r2SCAN+rVV10 gives the point defect Ta(Ge) in Ge₄Se₃S (P-1, triclinic) (ordered alloy, 2i site coordinated by 1 S and 2 Se, mean distance 2.53 Å) a tantalum Bader net charge at a total defect charge of +3 of 1.86 e, a tantalum Bader net charge at a total defect charge of +2 of 1.71 e, a tantalum Bader net charge at a total defect charge of +1 of 1.52 e, a tantalum Bader net charge at a total defect charge of 0 of 1.36 e, a tantalum Bader net charge at a total defect charge of -1 of 1.34 e and a tantalum Bader net charge at a total defect charge of -2 of 1.29 e.